Calculated properties

With DFT (r2SCAN), we obtain for the (010) surface of PtPdSi<sub>2</sub> (space group Pmc2<sub>1</sub>, No. 26) (12.0 Å thick film) (remark: doubtful: it includes the strain energy of another functional's geometry) a γ<sub>surf</sub> of 2.09 J m⁻².
Calculations on cubic Laves phase CaAl<sub>2</sub> with DFT (PBEsol) yield a density of electronic states g(E) within roughly 0.4 eV on either side of the Fermi level of 0.503 states/eV per atom.
With HSE06@PBE, we obtain for the (111) surface of vacancy-ordered double perovskite cesium hexachlorostannate (space group Fm-3m, No. 225) (12.4 Å thick film) an ionization potential of 7.81 eV.
With PBE+D3(BJ), we obtain for the Ga<sub>Al</sub><sup>0</sup> defect (site 1 of 3) in InGa<sub>2</sub>Al<sub>3</sub>N<sub>6</sub> (space group P3m1, No. 156) (36-atom supercell, referenced to the pure elements) (remark: doubtful: it includes the strain energy of another functional's geometry) a formation energy of 1.73 eV.
With DFT (r2SCAN), we obtain for the (010) surface of h-TiAl<sub>2</sub> (12.2 Å thick film) a γ<sub>surf</sub> of 1.70 J m⁻².
Calculations on the (111) surface of gold (space group Fm-3m, No. 225) (11.8 Å thick film) with EAM (force field) yield a γ<sub>surf</sub> of 1.20 J m⁻². In the lab, Au (fcc, Fm-3m) shows a mean surface energy of 1.4 J/m² (solid surface tension).
Calculations on the Si<sub>Ge</sub><sup>0</sup> defect (site 5 of 7) in Ge<sub>7</sub>Si (space group Pmn2<sub>1</sub>, No. 31) (Ge-rich environment, 32 atoms per supercell) with DFT (r2SCAN) (remark: doubtful: it includes the strain energy of another functional's geometry) yield a formation energy of -0.24 eV.
Calculations on Sb<sub>2</sub>SeTe<sub>2</sub> (space group Pm, No. 6) with PBE+D3(BJ) yield a lattice parameter along the a axis of 7.257 angstrom, a cell parameter along the b axis of 4.192 angstrom, a c lattice constant of 10.06 angstrom, a mass density of 6.457 g cm⁻³, a ⟨d<sub>NN</sub>⟩ of 2.946 angstrom and a cell angle beta (conventional cell) of 103.9 °.
Calculations on C substituting for N (next to 1 Hf and 5 Ti) in HfTi3N2 (space group Amm2) (1 in 8) with DFT (r2SCAN) yield a density of electronic states g(E) within roughly 0.4 eV on either side of the Fermi level of 0.468 states/eV per atom.
With DFT (PBEsol), we obtain for the (11-20) surface of Li2NbBiO6 (space group R-3) (5.2 Å film) an ionization potential of 6.77 eV.
Calculations on the (110) surface of HfTiC<sub>2</sub> (space group P4/mmm, No. 123) (11.2 Å thick film) with WC yield a density of electronic states g(E) within roughly 0.2 eV on either side of the Fermi level of 0.189 states/eV per atom.
With DFT (LDA), we obtain for alpha-germanium selenide (space group Pnma, No. 62) (remark: doubtful: it includes the strain energy of another functional's geometry) an E<sub>f</sub> of -0.20 eV per atom. Experiment gives it a formation enthalpy of -50.3 kJ/mol (298.15 K, fluorine combustion calorimetry).